the gas-phase reaction InCl3(AsH3) → InCl3 + AsH3 by PBE0-D3(BJ) (remark: this method missed its lab check) -> bond dissociation enthalpy, ΔH_298 58.6 kJ/mol, reaction entropy at 298 K and 1 bar 131 J/(mol K)
gas-phase reaction TaF4(hmds) → TaF4 + hmds, hmds: bis(trimethylsilyl)amido by r2SCAN-D4//PBE0-D3(BJ) (remark: not checked against measurements) -> bond dissociation enthalpy, ΔH_298 423.8 kJ/mol
gas-phase reaction Ta(allyl)Cl4 → TaCl4 + allyl by ωB97M-V//PBE0-D3(BJ) (remark: not checked against measurements) -> bond dissociation enthalpy, ΔH_298 174.4 kJ/mol, Gibbs free energy change of the reaction at 298 K and 1 bar 120 kJ/mol, Gibbs free energy change of the reaction at 500 K and 1 bar 83 kJ/mol, Gibbs free energy change of the reaction at 700 K and 1 bar 47 kJ/mol
gas-phase reaction La(iPr)3 → La(iPr)2 + iPr by CCSD(T)//PBE0-D3(BJ) (remark: not checked against measurements; the program warned about an electronic state) -> bond dissociation enthalpy, ΔH_298 247.7 kJ/mol
the gas-phase reaction ZrCl4(NCMe) → ZrCl4 + MeCN, NCMe: acetonitrile by r2SCAN-D4//PBE0-D3(BJ) (remark: not checked against measurements) -> bond dissociation enthalpy, ΔH_298 65.7 kJ/mol
gas-phase reaction Sc(OAc)3 → Sc(OAc)2 + OAc by ωB97M-V//PBE0-D3(BJ) (remark: not checked against measurements) -> bond dissociation enthalpy, ΔH_298 561.9 kJ/mol, Gibbs free energy change of the reaction at 298 K and 1 bar 502 kJ/mol, Gibbs free energy change of the reaction at 500 K and 1 bar 460 kJ/mol, Gibbs free energy change of the reaction at 700 K and 1 bar 418 kJ/mol
gas-phase reaction TiCl3Br → TiCl3 + Br by PBE0-D3(BJ) -> bond dissociation enthalpy, ΔH_298 302.8 kJ/mol, reaction entropy at 298 K and 1 bar 136 J/(mol K)
gas-phase reaction GeMe3(NH2) → GeMe3 + NH2 by ωB97M-V//PBE0-D3(BJ) (remark: not checked against measurements) -> bond dissociation enthalpy, ΔH_298 370.5 kJ/mol, Gibbs free energy change of the reaction at 298 K and 1 bar 324 kJ/mol, Gibbs free energy change of the reaction at 500 K and 1 bar 293 kJ/mol, Gibbs free energy change of the reaction at 700 K and 1 bar 262 kJ/mol
gas-phase reaction W(SiMe3)Cl5 → WCl5 + SiMe3 by PBE0-D3(BJ) (remark: not checked against measurements; spin-orbit coupling is treated only roughly) -> bond dissociation enthalpy, ΔH_298 132.7 kJ/mol, reaction entropy at 298 K and 1 bar 171 J/(mol K)
gas-phase reaction Si(NMe2)(OiPr)3 → Si(NMe2)(OiPr)2 + OiPr by ωB97M-V//PBE0-D3(BJ) (remark: not checked against measurements) -> bond dissociation enthalpy, ΔH_298 528.7 kJ/mol, Gibbs free energy change of the reaction at 298 K and 1 bar 466 kJ/mol, Gibbs free energy change of the reaction at 500 K and 1 bar 422 kJ/mol, Gibbs free energy change of the reaction at 700 K and 1 bar 377 kJ/mol
gas-phase reaction Zn(dmap)2 → Zn(dmap) + dmap, dmap: 1-dimethylamino-2-propoxo by PBE0-D3(BJ) (remark: not checked against measurements) -> bond dissociation enthalpy, ΔH_298 387.5 kJ/mol, reaction entropy at 298 K and 1 bar 225 J/(mol K)
gas-phase reaction PMe2Cl → PMe2 + Cl by ωB97M(2)//PBE0-D3(BJ) -> bond dissociation enthalpy, ΔH_298 356.9 kJ/mol
gas-phase reaction Ge(CH2SiMe3)Cl3 → GeCl3 + CH2SiMe3 by ωB97M-V//PBE0-D3(BJ) -> bond dissociation enthalpy, ΔH_298 333.5 kJ/mol, Gibbs free energy change of the reaction at 298 K and 1 bar 273 kJ/mol, Gibbs free energy change of the reaction at 500 K and 1 bar 230 kJ/mol, Gibbs free energy change of the reaction at 700 K and 1 bar 187 kJ/mol
gas-phase reaction Ru(iPr-fmd)3 → Ru(iPr-fmd)2 + iPr-fmd, iPr-fmd: N,N'-diisopropylformamidinato by r2SCAN-D4//PBE0-D3(BJ) (remark: not checked against measurements) -> bond dissociation enthalpy, ΔH_298 279.7 kJ/mol
gas-phase reaction GaMe2(dmae) → GaMe2 + dmae, dmae: 2-dimethylaminoethoxo by PBE0-D3(BJ) (remark: not checked against measurements) -> bond dissociation enthalpy, ΔH_298 431.1 kJ/mol, reaction entropy at 298 K and 1 bar 211 J/(mol K)
gas-phase reaction CuEt → Cu + Et by r2SCAN-D4//PBE0-D3(BJ) -> bond dissociation enthalpy, ΔH_298 220.3 kJ/mol
gas-phase reaction B(NEt2)3 → B(NEt2)2 + NEt2 by ωB97M-V//PBE0-D3(BJ) (remark: not checked against measurements) -> bond dissociation enthalpy, ΔH_298 459.0 kJ/mol, Gibbs free energy change of the reaction at 298 K and 1 bar 390 kJ/mol, Gibbs free energy change of the reaction at 500 K and 1 bar 341 kJ/mol, Gibbs free energy change of the reaction at 700 K and 1 bar 292 kJ/mol
gas-phase reaction MoCl5(OMe2) → MoCl5 + Me2O by ωB97M-V//PBE0-D3(BJ) in PySCF (remark: this method missed its lab check) -> bond dissociation enthalpy, ΔH_298 66.3 kJ/mol
gas-phase reaction MoF2(OH)3 → MoF2(OH)2 + OH by CCSD(T)//PBE0-D3(BJ) (remark: not checked against measurements) -> bond dissociation enthalpy, ΔH_298 340.9 kJ/mol
gas-phase reaction SiH(NMe2)3 → SiH(NMe2)2 + NMe2 by PBE0-D3(BJ) (remark: not checked against measurements) -> bond dissociation enthalpy, ΔH_298 381.2 kJ/mol, reaction entropy at 298 K and 1 bar 208 J/(mol K)
gas-phase reaction InMe2(NEtMe) → InMe(NEtMe) + Me by ωB97M-V//PBE0-D3(BJ) (remark: not checked against measurements) -> bond dissociation enthalpy, ΔH_298 270.6 kJ/mol, Gibbs free energy change of the reaction at 298 K and 1 bar 228 kJ/mol, Gibbs free energy change of the reaction at 500 K and 1 bar 196 kJ/mol, Gibbs free energy change of the reaction at 700 K and 1 bar 165 kJ/mol
the gas-phase reaction Cr(C6H6)(CO)3 → Cr(CO)3 + C6H6 by CCSD(T)//PBE0-D3(BJ) (remark: not checked against measurements; a ground state's spin is unsure; the program warned about an electronic state) -> bond dissociation enthalpy, ΔH_298 358.6 kJ/mol
the gas-phase reaction AlEt3(CO) → AlEt3 + CO by PBE0-D3(BJ) (remark: this method missed its lab check) -> bond dissociation enthalpy, ΔH_298 39.5 kJ/mol, reaction entropy at 298 K and 1 bar 138 J/(mol K)
gas-phase reaction Lu(OEt)3 → Lu(OEt)2 + OEt by r2SCAN-D4//PBE0-D3(BJ) (remark: not checked against measurements) -> bond dissociation enthalpy, ΔH_298 419.5 kJ/mol